{"formula": "the gas-phase dissociative ionization e⁻ + WF4Cl2 → WF3Cl2⁺ + F + 2 e⁻", "xc": "B2GP-PLYP-D3(BJ)//ωB97X-D3(BJ)", "remark": "not checked against measurements", "thermochemical threshold energy at 0 K [eV]": 13.06}
{"formula": "the gas-phase dissociative ionization e⁻ + Mn(EtCp)2 → Mn(EtCp)⁺ + EtCp + 2 e⁻", "xc": "PBE0-D3(BJ)//ωB97X-D3(BJ)", "remark": "not checked against measurements; a ground state's spin is unsure", "thermochemical threshold energy at 0 K [eV]": 9.08}
{"formula": "electron-induced breakup of a free GeH(CF3) molecule into structurally rearranged Ge(CF3)⁺, a neutral hydrogen atom and 2 outgoing electrons", "xc": "PBE0-D3(BJ)//ωB97X-D3(BJ)", "remark": "not checked against measurements", "thermochemical threshold energy at 0 K [eV]": 10.22}
{"formula": "dissociative ionization of gaseous Mo(PF3)2 to Mo(PF3)⁺ + PF3 + 2e⁻ by electron impact", "xc": "B2GP-PLYP-D3(BJ)//ωB97X-D3(BJ)", "remark": "not checked against measurements; a ground state's spin is unsure", "thermochemical threshold energy at 0 K [eV]": 7.99}
{"formula": "dissociative ionization of gaseous SiH3Cl into SiH2Cl + H⁺ + 2 e⁻ by electron impact", "xc": "PBE0-D3(BJ)//ωB97X-D3(BJ)", "remark": "not checked against measurements", "thermochemical threshold energy at 0 K [eV]": 17.32}
{"formula": "dissociative ionization of gaseous In(O2CH)2 to In(O2CH)⁺ + O2CH + 2e⁻ by electron impact", "xc": "PBE0-D3(BJ)//ωB97X-D3(BJ)", "remark": "not checked against measurements", "thermochemical threshold energy at 0 K [eV]": 11.07}
{"formula": "capture of a free electron by vapor-phase B2(OH)4 with dissociation to HOBB(OH)2⁻ + OH", "case": "parent molecule: tetrahydroxydiboron", "xc": "CCSD(T)//ωB97X-D3(BJ)", "remark": "not checked against measurements; a ground state's spin is unsure", "thermochemical threshold energy at 0 K [eV]": 6.14}
{"formula": "gas-phase ion-pair formation e⁻ + Ru(allyl)(CO) → Ru(allyl)⁻ + CO⁺ + e⁻", "xc": "r2SCAN-D4//ωB97X-D3(BJ)", "remark": "not checked against measurements; a ground state's spin is unsure; lacks the spin-orbit correction", "thermochemical threshold energy at 0 K [eV]": 15.89}
{"formula": "gas-phase dissociative electron attachment e⁻ + GaMe → Ga⁻ + CH3", "xc": "CCSD(T)//ωB97X-D3(BJ)", "remark": "not checked against measurements; an atom's spin-orbit lowering may be too small", "thermochemical threshold energy at 0 K [eV]": 2.41}
{"formula": "gas-phase negative ion formation via e⁻ + SOBr → SBr⁻ + O", "xc": "B2GP-PLYP-D3(BJ)//ωB97X-D3(BJ)", "remark": "not checked against measurements", "thermochemical threshold energy at 0 K [eV]": 2.13}
{"formula": "dissociative (e,2e) reaction of gas-phase SiF2(OSiH3) leading to neutral SiF2 and structurally rearranged SiH3O⁺", "xc": "PBE0-D3(BJ)//ωB97X-D3(BJ)", "remark": "not checked against measurements", "thermochemical threshold energy at 0 K [eV]": 9.92}
{"formula": "dissociative ionization of gaseous InClBr2 into InClBr + Br⁺ + 2 e⁻ by electron impact", "xc": "B2GP-PLYP-D3(BJ)//ωB97X-D3(BJ)", "remark": "not checked against measurements", "thermochemical threshold energy at 0 K [eV]": 14.80}
{"formula": "gas-phase electron–PtOBr2 collision process yielding the PtOBr⁺ fragment ion, a neutral Br atom and 2 free electrons", "xc": "PBE0-D3(BJ)//ωB97X-D3(BJ)", "remark": "not checked against measurements; a ground state's spin is unsure", "thermochemical threshold energy at 0 K [eV]": 11.97}
{"formula": "gas-phase DEA reaction PF5 + e⁻ → PF4 + F⁻", "xc": "r2SCAN-D4//ωB97X-D3(BJ)", "remark": "not checked against measurements", "thermochemical threshold energy at 0 K [eV]": 2.13}
{"formula": "gas-phase dissociative electron attachment e⁻ + Ru(C4H6)(CO)3 → Ru(CO)3⁻ + 1,3-C4H6", "case": "ligand: butadiene", "xc": "PBE0-D3(BJ)//ωB97X-D3(BJ)", "remark": "not checked against measurements", "thermochemical threshold energy at 0 K [eV]": 0.94}
{"formula": "gas-phase dissociative electron attachment e⁻ + Ti(MeCp)Br3 → TiBr3⁻ + MeCp", "xc": "PBE0-D3(BJ)//ωB97X-D3(BJ)", "remark": "not checked against measurements", "thermochemical threshold energy at 0 K [eV]": 0.91}